orthorhombic ZnGeN2 (Pna21), (010) surface, 9.6 Å film
functional: PBEsol
E_vac − E_VBM: 6.04 eV